Simulation summary

According to rev-vdW-DF2, the ALD surface step MoOF4* + Al* → MoOF3* + AlF* on Mo(110) with 14.3 nm⁻² of preadsorbed Al (A = 1.12 nm²) (remark: the saddle has no imaginary mode on a rigid slab) has a Mo-F separation at the saddle point for the dissociating bond of 2.49 Å, a d(F–Al) at the transition state for the incipient bond of 2.76 Å, a Bader charge on the adsorbate in the transition state (net) of -3.08 e and a ΔE_ZPE‡ for the forward reaction of -0.01 eV.